DFT results

optB88-vdW//r²SCAN+rVV10 run on W(110) + (2×1)-O(3-fold hollow) at θ = 1/2, tricarbonyl(trimethylenemethane)ruthenium adsorbed on a full inhibitor layer of aniline (bound by aniline → C6H6N* + ½ H2; 3.5 per nm²), 1.70 nm² supercell (remark: not checked against measurements) finished: adsorption energy for molecular (undissociated) adsorption, negative if favorable = -0.55 eV
rev-vdW-DF2//r²SCAN+rVV10 run on TiN(111) surface with a full O monolayer at bulk-continuation N sites, one in three O present as O-H, (1,3-cyclohexadiene)(p-cymene)ruthenium adsorbed, 0.93 nm² supercell (remark: not checked against measurements; crowded by its periodic images) finished: adsorption energy for molecular (undissociated) adsorption, negative if favorable = -1.18 eV
HSE06-D3(BJ)//r²SCAN+rVV10 run on methylated amorphous SiO2 (a model of SiOCH), with 2.8 Si-CH3 and 1.4 OH per nm², carrying the product of O-H* + Mo(C6H6)2 → O-Mo(C6H6)(C6H6·H)*, H2 adsorbed, 1.45 nm² cell (remark: not checked against measurements; one patch of a glass that a learned potential made; the slab may have a lower form) finished: adsorption energy for molecular (undissociated) adsorption, negative if favorable = -0.08 eV
optB88-vdW//r²SCAN+rVV10 run on disordered RuO2 layer on Ru(0001), with 3.8 OH per nm² (a model of ruthenium's native oxide), carrying the product of O-H* + MoF6 → O-MoF5* + HF, H2 adsorbed, 1.57 nm² cell (remark: not checked against measurements; its electronic state is in doubt; one patch of a glass that a learned potential made; the precursor's own reaction is doubtful) finished: adsorption energy for molecular (undissociated) adsorption, negative if favorable = -0.15 eV
r²SCAN+rVV10 run on a-HfO₂ with an OH site density of 6.7 sites/nm², tris(methylcyclopentadienyl)yttrium adsorbed on a full inhibitor layer of butanethiol (bound by BuSH + OH* → C4H9S* + H2O; 3.3 per nm²), 1.19 nm² supercell (remark: not checked against measurements; crowded by its periodic images; one patch of a glass that a learned potential made) finished: adsorption energy for molecular (undissociated) adsorption, negative if favorable = -0.92 eV
rev-vdW-DF2//r²SCAN+rVV10 run on pristine Mo(110), Mo(CO)6 adsorbed on a full inhibitor layer of N,N-dimethylaniline (bound by PhNMe2 → C8H10N* + ½ H2; 2.0 per nm²), less one molecule per cell,, 1.54 nm² supercell (remark: not checked against measurements; the adsorbed molecule has taken so much charge that it has all but reacted) finished: adsorption energy for molecular (undissociated) adsorption, negative if favorable = -5.01 eV
rev-vdW-DF2//r²SCAN+rVV10 run on pristine Ru(0001), tricarbonyl(trimethylenemethane)ruthenium adsorbed on a full inhibitor layer of butyl(dimethylamino)dimethylsilane (bound by SiMe2(nBu)(NMe2) → SiC8H20N* + ½ H2; 1.9 per nm²), 1.57 nm² supercell (remark: not checked against measurements; it binds more strongly between the inhibitors) finished: adsorption energy for molecular (undissociated) adsorption, negative if favorable = -0.20 eV
rev-vdW-DF2//r²SCAN+rVV10 run on pristine Cu(111), H2O adsorbed on a full inhibitor layer of butanoic acid (bound by nPrCOOH → C4H7O2* + ½ H2; 6.1 per nm²), 1.48 nm² supercell (remark: r2SCAN+rVV10 missed its lab check on layers' densities and losses; includes a rearrangement of the surface) finished: adsorption energy for molecular (undissociated) adsorption, negative if favorable = -0.64 eV